Simulation summary

crystal	symmetry	case	method	remark	smallest-magnitude principal component of the carbon-13 HFC tensor [MHz]	intermediate-magnitude principal value of the ¹³C hyperfine tensor [MHz]	largest-magnitude principal component of the carbon-13 HFC tensor [MHz]	core spin-polarisation contribution to the ¹³C Fermi contact term [MHz]
4H-SiC	-	substitutional F impurity at the C site next to a substitutional B impurity at the Si site (F$_\text{C}$–B$_\text{Si}$), 4H polytype, charge +1, spin 1/2, on the hexagonal site of Si and the quasi-cubic site of C, about C1 symmetry, nucleus: C with 4 Si at 1.88 to 1.89 Å, 4.59 Å from the atom with the most spin	HSE06 hybrid DFT	this charge is never the stable one	16.7	16.8	20.6	-0.98
C	Fd-3m	C self-interstitial next to As on a lattice site (C$_\text{i}$–As$_\text{C}$), charge 0, spin 1/2, about Cs symmetry, nucleus: C with 3 C at 1.40 to 1.45 Å and 1 As at 1.81 Å, 1.4 Å from the atom with the most spin	HSE06 hybrid DFT	its atoms moved far from the named sites	-27.7	-27.8	-31.9	3.44